DFT results

formula	space group	system	functional	remark	result	experiment
Mg₄ZnGa	P4/mmm	-	rMS-RPBEl	-	density of states within about 0.2 eV of the Fermi energy 0.376 states/eV per atom	-
tetragonal bismuthyl bromide	P4/nmm	isolated sheet, 1-layer	LDA	-	ionization potential 7.3 eV	BiOBr (P4/nmm): ionisation energy 5.94 eV (as-prepared powder, UPS)
Mo₄Se₇S	R3m	-	LDA	-	calculated electronic band gap 0.9 eV	-
MgZr₂N (11-20)	R3m	film thickness 9.8 Å	HSE06	-	vacuum work function 3.1 eV	-
Ni2Si	P4/nmm	(100) surface, 8.5 Å film	HSE03	-	density of states within about 0.2 eV of the Fermi energy 0.207 states/eV per atom	-
Eu2PBr	R-3m	(10-10) surface, 4.9 Å film	HSE06	-	maximum site-projected spin moment 6.945 Bohr magnetons	-
Ti₆Ga₂C	Fm-3m	-	PET-OMat-S (machine-learned potential)	without LO-TO splitting	highest phonon wavenumber at q = 0 (without LO–TO splitting) 610 cm⁻¹	-
MoRh (1 1 0)	P4/mmm	film thickness 9.6 Å	HSE06	-	density of states within about 0.2 eV of the Fermi energy 0.711 states/eV per atom	-
Rb₂CuTaSe₄ (0 1 0)	Fddd	film thickness 6.9 Å	HSE06	-	electron affinity 2.2 eV	-
Heusler TiCo₂Al	Fm-3m	substitutional Cu impurity at the Co site (Cu(Co)), 1/16 substitution	r2SCAN	-	a-axis length 5.824 Å; mean dopant-site bond length (CN = 8) 2.566 Å; ΔV_atom/V_atom 1.282 %	-
CsPtF₆	-	(11-20)-oriented film, ~8 Å thick, indexed on the ordered crystal's axes	PBEsol	-	density of states within about 0.2 eV of the Fermi energy 1.807 states/eV per atom	-
Ni₆In₂C	Fm-3m	-	mBEEF	-	calculated electronic band gap 0.0 eV	-
CaLaAgSe₃	Cmcm	neutral antisite Ag on the La sublattice (Ag(La)), 36-site supercell, all Δμ = 0 relative to the elemental phases	r2SCAN	doubtful: the cell's symmetry or starting geometry may have kept it from a lower structure	formation energy 7.0 eV	-
VPd2Cu	Fmmm	Nb substituting for V, 1 in 8	r2SCAN+rVV10	doubtful: it includes the strain energy of another functional's geometry	substitution energy E_sub -0.3 eV	-
Cs₃RbHg₂Sn₂	Pm	neutral missing Sn atom (v(Sn)) (site 1 of 2), 32 atoms per supercell	CAM-B3LYP	-	maximum site-projected spin moment 0.141 Bohr magnetons	-
Pb₂GeBr₆	P-31m	isolated sheet, 2 monolayers	rVV10	-	me* 0.30 m0	-